Simulation summary

4H-SiC, pair made of As on the Si site and vanadium on the Si site, 4H polytype, charge +1, spin 1/2, on the hexagonal site of Si and the quasi-cubic site of Si, about Cs symmetry, nucleus: Si with 4 C at 1.87 to 1.89 Å, 3.11 Å from the atom with the most spin, mean of 2 alike by HSE (remark: the isotropic part lacks core polarization) => ²⁹Si HFC Axx (principal value of smallest magnitude) -9.30 MHz, median-magnitude eigenvalue of A(²⁹Si) -9.86 MHz, largest-magnitude principal value of the ²⁹Si hyperfine tensor -11.9 MHz
Si-I, pair made of a substitutional Ga impurity and a Cr interstitial defect, charge +1, spin 2, about Cs symmetry, nucleus: Si with 4 Si at 2.33 to 2.41 Å and 1 Cr at 2.54 Å, 2.54 Å from the atom with the most spin by HSE (remark: the isotropic part lacks core polarization) => ²⁹Si HFC Axx (principal value of smallest magnitude) 7.13 MHz, median-magnitude eigenvalue of A(²⁹Si) 8.65 MHz, largest-magnitude principal value of the ²⁹Si hyperfine tensor 10.1 MHz
alpha-quartz SiO2 (P3221, no. 154), pair made of B on the Si site and a K interstitial defect, charge +1, spin 1/2, about C1 symmetry, nucleus: Si with 4 O at 1.59 to 1.65 Å, 1.65 Å from the atom with the most spin by HSE (remark: the isotropic part lacks core polarization) => ²⁹Si HFC Axx (principal value of smallest magnitude) 33.7 MHz, median-magnitude eigenvalue of A(²⁹Si) 36.2 MHz, largest-magnitude principal value of the ²⁹Si hyperfine tensor 36.5 MHz